| formula | space group | system | method | result |
|---|---|---|---|---|
| silver titanium sulfide Ag2TiS3 | #9 | - | PET-OMat-S (machine-learned potential) | volume 23 Å³ per atom |
| BaCuLaS2Se | #63 | biaxially strained by +3% in the (100) plane | r²SCANh | calculated band gap 2.0 eV |
| RbCuMgS2 | Cmme | - | r2SCAN | calculated band gap 2.6 eV |
| Ga4Al2N5As | Cm | - | PET-OMAD-S (machine-learned potential) | energy of formation -0.6 eV per atom |
| Y2Sc2Ge2N | I4/mmm | - | MS0 | density of states within about 0.2 eV of the Fermi level 0.720 states/eV per atom |
| CdO6TeTi | #162 | - | PBEsol | volume 13 Å³ per atom |
| lanthanum iron rhodium germanide La2FeRhGe4 | #38 | biaxially strained by +1.5% in the (010) plane, cell otherwise fixed | MACE-MPA-0 (machine-learned potential) | energy relative to the unstrained cell 5.493 meV/atom; mean in-plane stress, positive in tension 2.751 GPa |
| V2TeSe6 | P-31m | - | BEEF-vdW | volume 24 Å³ per atom |